Al1 B1 N2 (R3m), (112̄0) face, 5.7 Å film by rev-vdW-DF2 -> ionization energy 5.5 eV